DFT results

DFT-HSE06 run on an O vacancy with added F near the interface of amorphous Al2O3 on bixbyite In2O3(001), 1.2 Å into the amorphous Al2O3 from interface 1 (remark: one site in one model; a lower structure may be missing; not checked against measurements) finished: binding energy (positive if bound) relative to interstitial F 5.2 Å into the amorphous Al2O3 (Fermi level at the VBM of bixbyite In2O3) = 1.95 eV